DFT results

Ti3Ni3CdSi2 (Amm2) / MACE-MPA-0 (machine-learned potential) (remark: doubtful: the cell and its end members may not have kept one structure) / TiNiCd–TiNiSi mixing energy (P-62m endmembers as reference) 10.66 meV/atom